First-principles data

amorphous In-Ga-Zn oxide (In:Ga:Zn = 2:1:1), O atom (bonded to 2 In and 1 Zn; 3.20 Å from the defect) at an O vacancy holding two H (charge +2; as one H on metal and a hydroxyl; the missing O was bonded to 4 In; nearest metals In at 2.0 Å, In at 2.3 Å, In at 2.4 Å, In at 2.7 Å and In at 3.6 Å) by r²SCAN (remark: such values missed their lab check; a learned potential made the glass) => ¹⁷O quadrupole coupling C_Q (eQV_zz/h) 5.11 MHz, EFG asymmetry parameter η 0.36
amorphous 1:3:6 indium-gallium-zinc oxide, O atom (bonded to 1 In and 3 Zn; 3.32 Å from the defect) at an O vacancy (charge +2; the missing O was bonded to 4 Zn; nearest metals Zn at 2.2 Å, Zn at 2.3 Å, Zn at 2.5 Å, Zn at 2.6 Å and Zn at 2.7 Å) by HSE06 on r2SCAN geometries (remark: such values missed their lab check; a learned potential made the glass) => ¹⁷O quadrupole coupling C_Q (eQV_zz/h) 2.31 MHz
amorphous InGaZnO4 of low density (4.75 g/cm³), O atom (bonded to 2 In, 1 Ga and 1 Zn; 2.86 Å from the defect) at an O vacancy holding one H (charge +1; as H on metal; the missing O was bonded to 2 In and 1 Ga; nearest metals Ga at 1.8 Å, In at 2.3 Å, In at 2.4 Å, Ga at 3.3 Å and Zn at 3.4 Å) by r²SCAN (remark: such values missed their lab check; a learned potential made the glass) => ¹⁷O quadrupole coupling C_Q (eQV_zz/h) 1.03 MHz, EFG asymmetry parameter η 0.77
amorphous In-Zn oxide (In:Zn = 2:1), O atom (bonded to 3 In and 1 Zn; 3.07 Å from the defect) at an O vacancy (charge 0; the missing O was bonded to 3 In; nearest metals In at 1.4 Å, In at 2.1 Å, In at 2.4 Å, In at 3.3 Å and In at 3.3 Å) by LAK on r2SCAN geometries (remark: such values missed their lab check; a learned potential made the glass) => ¹⁷O quadrupole coupling C_Q (eQV_zz/h) -2.04 MHz